RPBE ΔSCF on r²SCAN+rVV10 geometries predicts that a Co atom (bonded to 6 O) of gaseous tris(acetylacetonato)cobalt (Co(acac)3) (isolated, in vacuum) (remark: functionals disagree widely; less sure for a transition metal in a compound) has a core-level Co 2p3/2 binding-energy shift (relative to Co bonded to 7 C in gaseous CoCp(CO)2) of -0.26 eV.

rev-vdW-DF2 predicts that a single Cu adatom on Si(100)-(2×1), with one Cl on each dimer atom (remark: the same calculation in r2SCAN+rVV10 missed its lab check on metal adatoms; the adatom is metastable, as it's lower once it enters or rearranges the surface) has a ΔE_ads from the free atom (negative = exothermic) of -1.755 eV.